When cubic NiRu3Si8 [Pm-3m] is calculated with RPBE, the energy of mixing from NiSi2 and RuSi2 in the Fm-3m structure is -37.09 meV/atom. We ran r2SCAN on cubic Ni3RuSi8 [Pm-3m] and found that its energy of mixing from NiSi2 and RuSi2 in the Fm-3m structure is -59.35 meV/atom. We ran PET-OMat-S (machine-learned potential) on tetragonal NiRuSi4 [P4/mmm] and found that its energy of mixing from NiSi2 and RuSi2 in the Fm-3m structure is -32.42 meV/atom.